Calculated properties

Crystal & Space group & System & Theory & Remark & Result \\
\hline
TaMoN & P4/nmm & -1.5% biaxial strain in the (110) plane & MACE-MPA-0 (machine-learned potential) & - & strain energy 8.874 meV per atom; mean in-plane normal stress in the tension-positive convention -8.025 GPa \\
L12 Pd3Sn & Pm-3m & +0.5% uniaxial strain along [111] & GGA-PBE & - & strain energy 0.230 meV per atom; stress along the uniaxial loading direction (positive for tension) 0.876 GPa \\
InGaO3 & R-3 & +3.6% biaxial strain parallel to (0001) & GGA-PBE & doubtful & strain energy 30.39 meV per atom \\
NbOsO4 & Cmmm & uniaxial [100] strain of +1% & MACE-MPA-0 (machine-learned potential) & doubtful: it relaxed to a cell whose proportions differ from the given one's by over 8% & strain energy 0.632 meV per atom; stress along the uniaxial loading direction (positive for tension) 1.760 GPa \\